DFT results

1. MgMn2Cl6 [C2/m], sheet, 2 layers: HSE06 (remark: not the ground state) computed band gap 4.7 eV
2. TiTaMo₂(110) [P4mm, tetragonal], 6.7 Å film: HSE06 computed band gap 0.0 eV
3. PbAl₂ZrO₆ [P3̄m1, trigonal]: HSEsol computed band gap 1.9 eV
4. Ti2NbPd8 [C2/m]: WC computed band gap 0.0 eV